Simulation summary

We ran r2SCAN on crystalline W3HfN4 on a HfO2 substrate, interfacial oxygen 2 nm⁻² (remark: a learned potential made the glass; this method failed its lab check) and found that its effective work function is 4.027 eV.

When I-43d Y2C3(110) on Pm-3m Ca3PN(110) is calculated with r²SCAN+rVV10, the minimum distance across the interface d_min is 2.22 Å and the interface dipole is 1.02 eV.